hybrid DFT (HSE06) predicts that Si impurity on the Ga site at the interface between HfN(111) and GaN(0001) (2.85×10¹⁴ per cm²) (remark: a lone dopant may differ; an idealized interface; the same calculation in r2SCAN failed its lab check on Si and Ge) has an energy change on moving the impurity from the main interface site to the Ga site in the bulk of GaN of 1.24 eV, an energy relative to the main interface site (Ga site, third atomic layer of GaN) of 0.59 eV and a relative energy E_rel at the gallium site in the 1st atomic plane of GaN (main interface site taken as zero) of 0.00 eV.

hybrid DFT (HSE06) gives Sn-for-Ge/Si substitution at the CoSi2(001)/Si0.5Ge0.5(001) heterointerface (1.62×10¹⁴ per cm²) (remark: the contact is strongly strained; an idealized interface; the same calculation in r2SCAN failed its lab check) an energy change on moving the impurity from the main interface site to the Si site in the bulk of Si0.5Ge0.5 of 0.03 eV, an energy relative to the main interface site (Si site, third atomic layer of Si0.5Ge0.5) of 0.04 eV, an E_rel (Si site, Si0.5Ge0.5 atomic layer 2, main interface site = 0) of 0.03 eV, an E_rel (Ge site, Si0.5Ge0.5 atomic layer 2, main interface site = 0) of 0.00 eV and an energy change on moving the impurity from the main interface site to the Si site in the bulk of CoSi2 of 0.87 eV.